Simulation summary

crystal	symmetry	system	functional	remark	result	lab value
ordered Hg$_{0.2}$Zn$_{0.8}$S$_{0.6}$Se$_{0.4}$	R3m	-	DFT-PBE	-	Debye temperature (elastic) 232.9 K	-
ScInN2	R-3m	-4.5% uniaxial strain along [0001], other dimensions held	MACE-MPA-0 (machine-learned potential)	without LO-TO splitting	highest optical phonon frequency at Γ 532 cm-1	-
NbAl12	Im-3	-	MACE-MPA-0 (machine-learned potential)	-	formation energy from the elements -0.1 eV per atom	-
AgCuPdSn	Pm	(100) in-plane biaxial strain of -1.2%	SevenNet-0 (machine-learned potential)	-	strain energy per atom 1.455 meV/atom; average in-plane normal stress (+ tensile, − compressive) -1.164 GPa	-
PtP$_{2}$SnSe$_{6}$	C2	uniaxial strain ε = +1% along [001]	rev-vdW-DF2	-	a-axis lattice constant 6.638 Å; b-axis length 11.56 Å; lattice constant c 7.109 Å; volumetric mass density 5.354 g/cm^3; average nearest-neighbor distance 2.306 Å; minimum first-shell distance around Sn 2.858 Å	-
paraguanajuatite (dibismuth triselenide)	-	-	PBE+D3(BJ)	-	volumetric mass density 7.736 g/cm^3; average nearest-neighbor distance 2.905 Å; a-axis lattice constant 4.144 Å; lattice constant c 28.35 Å; average distance from the Bi site to its 6 nearest neighbors 2.966 Å	density = 7.51 g/cm³ (298 K), a = 4.14 Å
LiYS$_{2}$	R$\bar{3}$m	-	DFT-PBEsol	-	elastic constant C$_{33}$ 77.51 GPa; elastic constant C$_{44}$ 24.65 GPa; ν$_{H}$ 0.241; aggregate compressional wave velocity V$_{P}$ 5.333 km s⁻¹; shear sound speed (polycrystalline) 3.114 km s⁻¹; Debye temperature (elastic) 381.3 K	-
NaSn$_{3}$	Pm$\bar{3}$m	uniaxial strain ε = -1.2% along [001]	DFT-PBEsol	-	volumetric mass density 6.174 g/cm^3; average nearest-neighbor distance 3.295 Å; minimum first-shell distance around Na 3.295 Å; longest Na bond length in the first coordination shell 3.321 Å; mean strain normal to the load axis 0.418 %	-
NaLaSn2S6	P4/mmm	-	PET-OMat-S (machine-learned potential)	-	VRH shear modulus G 16.61 GPa; Hill Young's modulus E$_{H}$ 45.12 GPa; elastic constant C$_{11}$ 70.02 GPa; elastic constant C$_{12}$ 55.13 GPa; elastic constant C$_{13}$ 32.40 GPa; elastic constant C$_{33}$ 98.64 GPa	-
Ta$_{3}$W$_{2}$Al$_{5}$	P4/mmm	-	DFT-PBEsol	-	formation energy from the elements -0.1 eV per atom	-
Al2PAs	P3m1	-	GW (G0W0 from PBE)	-	computed electronic band gap 2.4 eV	-
BiRuO$_{3}$	R3c	(11$\bar{2}$0)-plane biaxial strain: +2%, cell clamped out of plane	DFT-PBE	-	computed electronic band gap 0.0 eV	-